First-principles data

- CuAuSb2, (10-10)-oriented film, ca. 11 Å thick, outermost antimony exchanged for silver: DFT (PBE) (remark: doubtful) average DOS within approximately ±0.2 eV of the Fermi level 0.361 states/eV per atom
- (11-20) TaTiCN surface in R3m, thickness t = 6.1 Å: DFT (PBE) average DOS within approximately ±0.2 eV of the Fermi level 0.413 states/eV per atom
- (1 1 0) AlV surface in P4/mmm, thickness t = 11.3 Å: DFT (PBEsol) average DOS within approximately ±0.2 eV of the Fermi level 0.721 states/eV per atom
- (0 1 0) NbTaHfC3 surface in Imm2, thickness t = 4.5 Å: DFT (PBE) average DOS within approximately ±0.2 eV of the Fermi level 0.378 states/eV per atom
- (0 0 1) rock-salt zirconium(III) nitride surface in Fm-3m, thickness t = 9.1 Å: DFT-LDA average DOS within approximately ±0.2 eV of the Fermi level 0.447 states/eV per atom
- CrO2 (chromium(IV) oxide), (100)-oriented film, ca. 9 Å thick, outermost oxygen exchanged for selenium: DFT (PBE) average DOS within approximately ±0.2 eV of the Fermi level 0.404 states/eV per atom, spin polarisation of the electronic states near the Fermi level 78.04 %, largest atomic spin magnetic moment 1.881 μB
- C54 TiGe2 in Fddd, (100) surface, 7.4 Å film: DFT-LDA average DOS within approximately ±0.2 eV of the Fermi level 0.842 states/eV per atom
- (1 1 0) PtVSi surface in F-43m, thickness t = 10.2 Å: DFT (PBEsol) (remark: doubtful) average DOS within approximately ±0.2 eV of the Fermi level 0.784 states/eV per atom, spin polarisation of the electronic states near the Fermi level 6.34 %, largest atomic spin magnetic moment 1.559 μB